{"formula": "amorphous Ga-Zn mixed oxide with a molar Ga-to-Zn ratio of 1:2", "case": "Zn atom (bonded to 4 O; 2.62 Å from the defect) at an O vacancy holding two H (charge +2; as one H on metal and a hydroxyl; the missing O was bonded to 1 Ga and 3 Zn; nearest metals Ga at 1.7 Å, Zn at 2.1 Å, Zn at 2.3 Å, Zn at 2.9 Å and Ga at 3.4 Å)", "xc": "r2SCAN", "remark": "such values missed their lab check; a learned potential made the glass", "C_Q(⁶⁷Zn) [MHz]": 24.9, "asymmetry η_Q of the quadrupole coupling tensor": 0.86}
{"formula": "amorphous In-Zn oxide (In:Zn = 1:2)", "case": "Zn atom (bonded to 5 O; to 4 O without the defect; 3.44 Å from the defect) at interstitial H (charge -1; as a hydroxyl; nearest metals Zn at 2.4 Å, In at 2.5 Å, Zn at 2.6 Å, In at 2.7 Å and Zn at 2.7 Å)", "xc": "r2SCAN", "remark": "such values missed their lab check; a learned potential made the glass; it may ionize in a larger cell; metals trap two of the electrons, and in HSE06 such forms are almost never as stable as charge +1", "C_Q(⁶⁷Zn) [MHz]": 14.2, "asymmetry η_Q of the quadrupole coupling tensor": 0.86}
{"formula": "amorphous Ga-Zn mixed oxide with a molar Ga-to-Zn ratio of 1:5", "case": "Zn atom (bonded to 4 O; 3.37 Å from the defect) at an O vacancy holding one H (charge -1; as H on metal; the missing O was bonded to 4 Zn; nearest metals Zn at 1.6 Å, Zn at 1.8 Å, Zn at 1.8 Å, Zn at 2.5 Å and Zn at 3.4 Å)", "xc": "r2SCAN", "remark": "such values missed their lab check; a learned potential made the glass; metals trap two of the electrons, and in HSE06 such forms are almost never as stable as charge +1", "C_Q(⁶⁷Zn) [MHz]": 29.0, "asymmetry η_Q of the quadrupole coupling tensor": 0.69}
{"formula": "amorphous In-Zn oxide (In:Zn = 1:3)", "case": "Zn atom (bonded to 4 O; 2.56 Å from the defect) at an O vacancy holding two H (charge +2; as one H on metal and a hydroxyl; the missing O was bonded to 4 Zn; nearest metals Zn at 1.9 Å, Zn at 1.9 Å, Zn at 2.1 Å, Zn at 3.2 Å and Zn at 3.4 Å)", "xc": "HSE06 on r2SCAN geometries", "remark": "such values missed their lab check; a learned potential made the glass", "C_Q(⁶⁷Zn) [MHz]": 13.9}
{"formula": "amorphous In-Zn mixed oxide with a molar In-to-Zn ratio of 1:5", "case": "Zn atom (neighbours O at 1.94, 1.96, 1.96 and 2.11 Å; nearest metal Zn at 2.72 Å; 2.5 Å from the defect) at an O vacancy (charge +2; the missing O was bonded to 4 Zn; nearest metals Zn at 2.1 Å, Zn at 2.4 Å, Zn at 2.5 Å, Zn at 3.1 Å and Zn at 3.2 Å)", "xc": "r2SCAN", "remark": "such values missed their lab check; a learned potential made the glass; includes a lasting rearrangement of the glass", "C_Q(⁶⁷Zn) [MHz]": 20.7, "asymmetry η_Q of the quadrupole coupling tensor": 0.54}